First-principles data

crystal & system & theory & remark & adsorption energy of the intact molecule, negative when bound [eV] \\
\hline
amorphous HfO2 with 6.7 OH per nm² & diethylzinc adsorbed on a full inhibitor layer of aniline (bound by aniline + OH* → C6H6N* + H2O; 4.2 per nm²), 1.19 nm² cell & r²SCAN+rVV10 & not checked against measurements; one patch of a glass that a learned potential made & -0.62 \\